First-principles data

When TaLaBa2O6 (space group R-3) (uniaxial ε_[1-100] = +1.5%, ε⊥ = 0) is calculated with r²SCAN (remark: doubtful: the cells may differ in a second way, such as a distortion that only some of them made, so their differences needn't come from the stated change), the calculated band gap is 4.10 eV.
We ran PET-OMat-S (machine-learned potential) on Ru5NbGe4 (space group P4/mmm) and found that its mean atomic volume is 14.4 Å³/atom.
When GaMnO3 (space group P63/mmc) is calculated with r²SCAN, the mean atomic volume is 10.5 Å³/atom.
When Al5NbTa2 (space group I4/mmm) is calculated with PBEsol, the elastic modulus C33 is 211.9 GPa, the elastic modulus C44 is 106.4 GPa and the Poisson's ratio from the Hill-averaged bulk and shear moduli is 0.283.
When Cu6PtNb2Ti (space group P4mm) is calculated with PET-OMat-S (machine-learned potential), the mean atomic volume is 14.0 Å³/atom.
We ran PBEsol on AlCuCoRu (space group P4mm) (shear strain of +6.75% between the [001] and [110] directions) and found that its net magnetization is 0.40 Bohr magnetons per atom.
We ran vdW-DF-cx on Al5As4Sb (space group Imm2) and found that its calculated band gap is 0.95 eV.
When Ir5W (space group Amm2) ((100) plane strained biaxially by -1.2%) is calculated with OFR2, the N(E) within ~0.2 eV of EF is 0.803 states/eV per atom.